Within HSE06, Ge$_2$LaPdPt in I$\bar{4}$m2 (remark: without LO-TO splitting) is found to have a highest phonon wavenumber at q = 0 (without LO–TO splitting) of 229 cm^-1.
Within PBEsol, Ba2SrFeO6 in Fm-3m is found to have a mean atomic volume of 15 Å³ per atom.
Within EAM (force field), Co$_5$CuTi$_6$ in Cmmm (+1% biaxial strain parallel to (100)) is found to have a mean atomic volume of 14 Å³ per atom.
AlGa$_2$N$_4$Sc in I$\bar{4}$ was studied in LDA (remark: doubtful: it includes the strain energy of another functional's geometry), where its E$_{form}$ equals -1.2 eV per atom.
ordered In$_{0.6}$Ga$_{0.4}$P in I$\bar{4}$m2 was studied in MACE-MPA-0 (machine-learned potential), where its bulk modulus K equals 73 GPa.
IrTa$_4$ in I4/m was studied in PBEsol, where its lowest zone-center optical phonon frequency (negative if imaginary) equals 106.7 cm^-1.
Within r²SCAN, Ta2RuPt in Cmmm (-0.8% uniaxial strain along [001]) is found to have a distance from platinum to the furthest atom in its first coordination sphere of 2.914 Å and an average strain perpendicular to the loading direction of 0.291 %.
Within PET-OMAD-S (machine-learned potential), Cu$_2$PdSn$_4$ in C2/m is found to have a mean atomic volume of 20 Å³ per atom.
Within r²SCAN, Bi$_2$CdHf$_6$ in P$\bar{6}$2m is found to have a D(E) averaged from about 0.2 eV below to about 0.2 eV above E$_F$ of 0.509 states/eV per atom.
lithium metaarsenite (LiAsO$_2$) in P4/nmm was studied in TPSS, where its theoretical minimum direct band gap equals 1.187 eV.
AgGdS$_2$ in R$\bar{3}$m was studied in MACE-MPA-0 (machine-learned potential), where its E$_{form}$ equals -1.3 eV per atom.
Within optB88-vdW, Nb$_2$Pd$_3$S$_8$ in P$\bar{3}$m1 is found to have a theoretical minimum direct band gap of 1.287 eV.